Simulation summary

ScInAlN3 (P3m1, no. 156), neutral Al vacancy, 24-atom cell, from the pure elements
functional: LDA
remark: doubtful: it includes the strain energy of another functional's geometry
E_form: 7.9 eV